First-principles data

Calculations on the (010) surface of RuCo2Ni2Al5 (Amm2) (6.0 Å film) with HSE06 (remark: doubtful) yield a work function φ of 4.7 eV.
Calculations on tetragonal Sc₅Ni₄Zn(101) surface (P4/mmm) (d_slab = 12.4 Å) with r²SCAN yield a work function φ of 3.7 eV.
With BEEF-vdW, we obtain for tetragonal Ir₂AuSi₂(101) surface (I4/mmm) (d_slab = 3.5 Å) a work function φ of 4.7 eV.
With LDA, we obtain for orthorhombic ordered CdS₀.₅Se₀.₅(100) surface (Pmmn) (d_slab = 5.8 Å) a work function φ of 5.3 eV.